{"formula": "C12H10BrNO", "sg": "#2", "xc": "r2SCAN+rVV10", "elastic stiffness C44 [GPa]": 6.5, "elastic stiffness C55 [GPa]": 6.8, "elastic stiffness C66 [GPa]": 2.7, "elastic stiffness C14 [GPa]": -0.5, "elastic stiffness C15 [GPa]": -1.1, "elastic stiffness C16 [GPa]": -0.5}
{"formula": "Y4Zn2S", "sg": "#12", "xc": "r²SCAN", "elastic stiffness C46 [GPa]": 7.2}
{"formula": "Y2CuPdO6", "sg": "#14", "xc": "r²SCAN", "remark": "elastically unstable", "elastic stiffness C46 [GPa]": -3.0}
{"formula": "HgTaS2", "sg": "R-3m", "xc": "r2SCAN+rVV10", "elastic stiffness C11 [GPa]": 127, "elastic stiffness C12 [GPa]": 24.8, "elastic stiffness C13 [GPa]": 8.6, "elastic stiffness C33 [GPa]": 48.0, "elastic stiffness C44 [GPa]": 6.2, "elastic stiffness C14 [GPa]": 4.6}
{"formula": "MgMnMo2N4", "sg": "#13", "xc": "r²SCAN", "elastic stiffness C11 [GPa]": 592, "elastic stiffness C12 [GPa]": 82.4, "elastic stiffness C13 [GPa]": 82.1, "elastic stiffness C22 [GPa]": 530, "elastic stiffness C23 [GPa]": 155, "elastic stiffness C33 [GPa]": 532}
{"formula": "CaRh4Sn6", "sg": "I-42m", "xc": "r²SCAN", "elastic stiffness C11 [GPa]": 206, "elastic stiffness C12 [GPa]": 58.1, "elastic stiffness C13 [GPa]": 71.4, "elastic stiffness C33 [GPa]": 219, "elastic stiffness C44 [GPa]": 61.9, "elastic stiffness C66 [GPa]": 37.6}
{"formula": "K3Na(SO4)2", "sg": "P-3m1", "xc": "r²SCAN", "elastic stiffness C11 [GPa]": 73.5, "elastic stiffness C12 [GPa]": 26.3, "elastic stiffness C13 [GPa]": 15.1, "elastic stiffness C33 [GPa]": 83.6, "elastic stiffness C44 [GPa]": 19.5, "elastic stiffness C14 [GPa]": -2.7}
{"formula": "C12H22BN", "sg": "#4", "xc": "r2SCAN+rVV10", "elastic stiffness C11 [GPa]": 21.3, "elastic stiffness C12 [GPa]": 8.6, "elastic stiffness C13 [GPa]": 8.0, "elastic stiffness C22 [GPa]": 17.7, "elastic stiffness C23 [GPa]": 4.8, "elastic stiffness C33 [GPa]": 23.3}
{"formula": "RbTlPdBr4", "sg": "Pmmm", "xc": "r2SCAN+rVV10", "elastic stiffness C11 [GPa]": 24.2, "elastic stiffness C12 [GPa]": 11.9, "elastic stiffness C13 [GPa]": 10.9, "elastic stiffness C22 [GPa]": 32.5, "elastic stiffness C23 [GPa]": 5.9, "elastic stiffness C33 [GPa]": 26.4}
{"formula": "BaSr2Fe2O6", "sg": "#139", "xc": "r2SCAN+U", "elastic stiffness C11 [GPa]": 162, "elastic stiffness C12 [GPa]": 116, "elastic stiffness C13 [GPa]": 68.1, "elastic stiffness C33 [GPa]": 212, "elastic stiffness C44 [GPa]": 56.8, "elastic stiffness C66 [GPa]": 90.4}
{"formula": "TaPt6Ga", "sg": "P4/mmm", "xc": "r²SCAN", "elastic stiffness C11 [GPa]": 355, "elastic stiffness C12 [GPa]": 208, "elastic stiffness C13 [GPa]": 202, "elastic stiffness C33 [GPa]": 343, "elastic stiffness C44 [GPa]": 104, "elastic stiffness C66 [GPa]": 119}
{"formula": "UPdGe", "sg": "Pnma", "xc": "r²SCAN", "elastic stiffness C44 [GPa]": 50.5, "elastic stiffness C55 [GPa]": 56.7, "elastic stiffness C66 [GPa]": 37.2}